Calculated properties

Crystal	Symmetry	System	Theory	Remark	Result
film of LaRh(001) (Cmcm) on ErAuSn(110) (F-43m), fit 2	-	-	r2SCAN+rVV10	-	smallest cross-interface atomic separation 2.69 Å; interface dipole barrier -1.09 eV
film of TiNiSn(100) (F-43m) on BaWO4(001) (I41/a)	-	-	r2SCAN+rVV10	-	ideal work of separation 1.33 J/m^2; smallest cross-interface atomic separation 1.99 Å; interface dipole barrier 0.740 eV
1L-α-In2Se3 (octahedral In down)/V(100) interface	-	-	r2SCAN+rVV10	the sheet didn't stay whole	unrelaxed work of adhesion 6.49 J/m^2; equilibrium interlayer distance deq 1.42 Å; contact work function 4.07 eV; change in vacuum level upon adsorption of the 2D material 0.192 eV
film of PrMg(100) (Pm-3m) on BeSe(110) (F-43m)	-	-	r2SCAN+rVV10	this method failed a lab check: work of separation	ideal work of separation 0.978 J/m^2
In0.25Ga0.75As0.3125Sb0.6875/GaAs0.125Sb0.875 heterostructure (substrate: InAs(001))	-	-	HSE06 + SOC	-	CBO (GaAs0.125Sb0.875 relative to In0.25Ga0.75As0.3125Sb0.6875) 0.220 eV; VBO (In0.25Ga0.75As0.3125Sb0.6875 relative to GaAs0.125Sb0.875) -0.0690 eV; calculated energy gap of In0.25Ga0.75As0.3125Sb0.6875 0.336 eV; calculated energy gap of GaAs0.125Sb0.875 0.487 eV
film of YAg(110) (Pm-3m) on TiC(100) (Fm-3m)	-	-	r2SCAN+rVV10	-	ideal work of separation 2.48 J/m^2; smallest cross-interface atomic separation 2.25 Å; contact potential difference Φ(YAg) − Φ(TiC) -1.21 eV
film of AuSn(10-10) (P63/mmc) on BAs(110) (F-43m)	-	-	r2SCAN+rVV10 with HSE06 band edges	this method failed a lab check: a barrier's change between two metals on one substrate	n-type barrier height 1.49 eV; p-type barrier height 0.266 eV
film of Be(0001) (P63/mmc) on CuBS2(101) (I-42d), fit 3	-	-	r2SCAN+rVV10 with HSE06 band edges	this method failed a lab check: a barrier's change between two metals on one substrate	n-type barrier height 1.65 eV; p-type barrier height 1.09 eV
Al3Pb on a-Al2O3	-	-	r2SCAN with HSE06 band edges	a learned potential made the glass; doubtful	p-type barrier height 4.73 eV
film of Tl(10-10) (P63/mmc) on HfZrO4(001) (P21) [ferroelectric hafnia (100)]	-	-	r2SCAN+rVV10 with HSE06 band edges	this method failed a lab check: a barrier's change between two metals on one substrate	n-type barrier height 1.07 eV; p-type barrier height 4.65 eV
film of LaRh(010) (Cmcm) on CdS(110) (F-43m)	-	-	r2SCAN+rVV10	this method failed a lab check: work of separation	ideal work of separation 1.43 J/m^2
film of Mo5Si3(110) (I4/mcm) on Ba2ZnSb2(010) (Ibam)	-	-	r2SCAN+rVV10 with HSE06 band edges	this method failed a lab check: a barrier's change between two metals on one substrate	n-type barrier height 0.129 eV; p-type barrier height 0.486 eV
In0.25Ga0.75As/In0.625Al0.3125Ga0.0625As heterostructure (substrate: In0.25Al0.75As(110))	-	-	HSE06 + SOC	-	CBO (In0.625Al0.3125Ga0.0625As relative to In0.25Ga0.75As) 0.213 eV; VBO (In0.25Ga0.75As relative to In0.625Al0.3125Ga0.0625As) 0.0124 eV; calculated energy gap of In0.25Ga0.75As 0.853 eV; calculated energy gap of In0.625Al0.3125Ga0.0625As 1.08 eV
film of Bi3Se4(0001) (R-3m) on GaO2H(100) (Pnma)	-	-	r2SCAN+rVV10	-	smallest cross-interface atomic separation 2.96 Å; interface dipole barrier -0.0670 eV
YOF(0001) (R-3m)/SrTiO3(100) (Pm-3m)	-	-	r2SCAN+rVV10 with HSE06 band edges	-	VBO (YOF relative to SrTiO3) -0.509 eV; CBO (YOF relative to SrTiO3) 2.81 eV
Au(111)/corundum-structured Ga2O3(0001)	-	-	r2SCAN+rVV10	this method failed a lab check: a work of adhesion's change between two substrates	ideal work of separation 0.860 J/m^2; W_adh (upper limit 2 × metal surface energy) 0.861 J/m^2
film of Rb2PtS2(001) (Immm) on CsPbBr3(010) (Pnma)	-	-	r2SCAN+rVV10	-	ideal work of separation 0.530 J/m^2; smallest cross-interface atomic separation 2.77 Å; interface dipole barrier -3.43 eV
film of NiAs(10-11) (P63/mmc) on NaScO2(0001) (R-3m)	-	-	r2SCAN+rVV10 with HSE06 band edges	this method failed a lab check: a barrier's change between two metals on one substrate	n-type barrier height 4.05 eV; p-type barrier height 1.73 eV
film of Hf3Ge2(110) (P4/mbm) on Pd3Sn(111) (Pm-3m)	-	-	r2SCAN+rVV10	-	ideal work of separation 3.48 J/m^2; smallest cross-interface atomic separation 2.37 Å; contact potential difference Φ(Hf3Ge2) − Φ(Pd3Sn) -0.275 eV
Fm-3m PaN(100) on Fm-3m TiN(100)	-	-	r2SCAN+rVV10	-	ideal work of separation 1.70 J/m^2; smallest cross-interface atomic separation 2.40 Å; contact potential difference Φ(PaN) − Φ(TiN) 0.201 eV
BaF2(110) (Fm-3m)/Ba3In2O6(001) (I4/mmm)	-	-	r2SCAN+rVV10 with HSE06 band edges	-	VBO (BaF2 relative to Ba3In2O6) -3.81 eV; CBO (BaF2 relative to Ba3In2O6) 2.91 eV
Cmcm ZrTe5(021) on I-4 BAsO4(100)	-	-	r2SCAN+rVV10	this method failed a lab check: work of separation	ideal work of separation 0.219 J/m^2
YCoSi2(061) slab	No. 63	no spin	DFT (r2SCAN)	-	surface energy γ 1.68 J/m^2
SrFI/PdS2 bilayer	-	-	r2SCAN+rVV10 with HSE06 band edges	this method failed a lab check: barrier for holes	VBO (PdS2 relative to SrFI) 1.03 eV
film of ScF3(110) (Pm-3m) on Ge(110) (Fd-3m)	-	-	r2SCAN+rVV10	-	ideal work of separation 0.813 J/m^2; smallest cross-interface atomic separation 1.99 Å; interface dipole barrier 1.26 eV
1L-PtSe2/VSe2 interface	-	-	r2SCAN+rVV10	-	unrelaxed work of adhesion 0.292 J/m^2; equilibrium interlayer distance deq 3.34 Å; contact work function 5.21 eV; change in vacuum level upon adsorption of the 2D material -0.0829 eV
film of Nb3B4(001) (Immm) on PrMg2(111) (Fd-3m)	-	-	r2SCAN+rVV10	-	ideal work of separation 2.77 J/m^2; smallest cross-interface atomic separation 2.92 Å; contact potential difference Φ(Nb3B4) − Φ(PrMg2) 1.11 eV
SrS2(112) (I4/mcm)/Al2O3(100) (C2/m)	-	-	r2SCAN+rVV10 with HSE06 band edges	-	VBO (SrS2 relative to Al2O3) 3.06 eV; CBO (SrS2 relative to Al2O3) -1.21 eV
P21/m TaSe3(001) on F-43m CdSe(110)	-	-	r2SCAN+rVV10	this method failed a lab check: work of separation	ideal work of separation 0.254 J/m^2
Fm-3m Pd(111) on R-3m B13C2(0001)	-	-	r2SCAN+rVV10	-	ideal work of separation 4.60 J/m^2; smallest cross-interface atomic separation 2.05 Å; contact potential difference Φ(Pd) − Φ(B13C2) -0.0225 eV
film of LuNbO4(010) (C2/c) on BaS(100) (Fm-3m), fit 2	-	-	r2SCAN+rVV10	-	ideal work of separation 0.507 J/m^2; smallest cross-interface atomic separation 2.57 Å; interface dipole barrier 0.844 eV
film of FePd(101) (P4/mmm) on BaAg2(011) (Imma)	-	-	r2SCAN+rVV10	-	ideal work of separation 1.92 J/m^2; smallest cross-interface atomic separation 2.61 Å; contact potential difference Φ(FePd) − Φ(BaAg2) 2.38 eV